First-principles data

mBJ predicts that triclinic F2 O2 Pd1 [#2] has a theoretical bandgap energy of 2.1 eV.
HISS+SOC predicts that beta-Y2Si2O7 [C2/m] has a theoretical bandgap energy of 7.5 eV.
HSE06+D3(BJ) gives monoclinic C5H8Cl8V2O5 [#14] a theoretical bandgap energy of 2.1 eV.
DFT (LDA) predicts that orthorhombic C26H18N4Ni [#36] (under an applied pressure of 6 GPa) has a theoretical bandgap energy of 0.9 eV.
WC gives hexagonal zirconium digermanide (ZrGe2) [#180] a theoretical bandgap energy of 0.0 eV. As measured, ZrGe2 (oC12 (ZrSi2), Cmcm) has a band gap of 0 eV (a metal, no gap).
r²SCAN+D4 predicts that trigonal B1 Ga2 In3 Sb6 [#156] has a theoretical bandgap energy of 0.0 eV.
B1WC gives tetragonal Cs1 H4 Pt1 Rb1 [#119] a theoretical bandgap energy of 3.6 eV.
HISS predicts that orthorhombic C1 I2 Se4 [#33] (under an applied pressure of 6 GPa) has a theoretical bandgap energy of 2.3 eV.
hybrid DFT (HSE06) predicts that theta-Al2Cu [I4/mcm] (-2.25% uniaxial strain along [100], other dimensions held) has a theoretical bandgap energy of 0.0 eV. When unstrained Al2Cu (Al2Cu type, I4/mcm) is measured, the band gap is 0 eV (a metal, no gap).
DD-r²SCANH predicts that tetragonal Ge1 O6 Sn2 Zn3 [#99] (under an applied pressure of 3 GPa) has a theoretical bandgap energy of 2.4 eV.
AM05 predicts that trigonal barium disilicide ([11-20] axis strained uniaxially by +0.8%) has a theoretical bandgap energy of 0.0 eV. In experiments on unstrained BaSi2 (orthorhombic, BaSi2 type, Pnma), the band gap is 1.3 eV (300 K, indirect; one of two listed values).
hybrid DFT (HSE06) gives MgSiO3 post-perovskite [Cmcm] (-2% biaxial strain in the (001) plane) a theoretical bandgap energy of 7.5 eV. When unstrained MgSiO3 (enstatite, Pbca) is measured, the band gap is 8.8 eV (300 K, normal-incidence specular reflectance).
GW (G0W0 from PBE) predicts that CsH [Pm-3m] (+1% biaxial strain in the (111) plane) has a theoretical bandgap energy of 4.4 eV. When CsH (Fm-3m) is measured, the band gap is 4.4 eV (at zero pressure).
DFT (r2SCAN) gives rhombohedral ordered HgS0.5Se0.5 [#160] (ordered R3m structure with 25% unlike-atom pairs) a theoretical bandgap energy of 0.0 eV.
hybrid DFT (HSE06) predicts that triclinic ordered Hg0.2Zn0.4Cd0.4S0.2Te0.8 [#1] (ordered P1 structure with 67% unlike-atom pairs) has a theoretical bandgap energy of 1.4 eV.
DFT (r2SCAN) predicts that monoclinic Ba2 Sn1 Zn2 [#15] (using the Ba2Au2Sn cell parameters) has a theoretical bandgap energy of 0.0 eV.
hybrid DFT (HSE06) predicts that tetragonal Ba1 Mg1 Mn1 O4 [#107] has a theoretical bandgap energy of 2.1 eV.
DD-r²SCANH gives triclinic C9H7N5 [#2] (under an applied pressure of 4.5 GPa) a theoretical bandgap energy of 5.7 eV.
DFT (LDA) predicts that trigonal Mg1 Se2 Te4 Zn5 [#156] has a theoretical bandgap energy of 0.5 eV.
vdW-DF-cx gives monoclinic Cd2 Cl6 Mg1 [#12] a theoretical bandgap energy of 3.7 eV.
DFT-PBEsol predicts that monoclinic O4 Pd1 Pt1 Rb2 [#5] (Amm2 atomic arrangement) (remark: doubtful: it relaxed to a cell whose proportions differ from the given one's by over 8%) has a theoretical bandgap energy of 0.0 eV.
DFT (LDA) gives orthorhombic C1 Hf3 N2 Nb1 [#44] a theoretical bandgap energy of 0.0 eV.
GW (G0W0 from r²SCAN) predicts that Ca5MgTe5S [Cm] has a theoretical bandgap energy of 3.2 eV.
DFT (LDA) gives CsAgPdSe2 [Imm2] a theoretical bandgap energy of 0.0 eV.